Computed values

Calculations on an iron interstitial (Fe_i) in m-HfO2 (charge +2, spin 2, about Ci symmetry, nucleus: O with 1 Fe at 1.98 Å and 3 Hf at 2.11 to 2.21 Å, 1.98 Å from the atom with the most spin, mean of 2 alike) with r2SCAN on HSE06 geometries yield a ¹⁷O quadrupole coupling constant of -1.51 MHz and a net spin within the atom's Voronoi cell of 0.091 electrons.
Calculations on a germanium atom occupying a silicon lattice site (Ge_Si) in low quartz (SiO2) (charge -1, spin 1/2, about C1 symmetry, nucleus: O with 1 Si at 1.59 Å and 1 Ge at 1.88 Å, 1.88 Å from the atom with the most spin, mean of 2 alike) with DD-PBE0 on HSE06 geometries (remark: a lower, rearranged state exists; the sign means little, as η is near 1) yield a ¹⁷O quadrupole coupling constant of -3.99 MHz.
Calculations on In on Al's site in alpha-Al2O3 (R-3c) (charge -1, spin 1/2, about C3 symmetry, nucleus: O with 3 Al at 1.80 to 1.90 Å and 1 In at 2.10 Å, 2.1 Å from the atom with the most spin, mean of 3 alike) with DFT-HSE06 (remark: this charge is never the stable one; the sign means little, as η is near 1) yield a ¹⁷O quadrupole coupling constant of 2.11 MHz and an asymmetry of the EFG tensor of 0.94.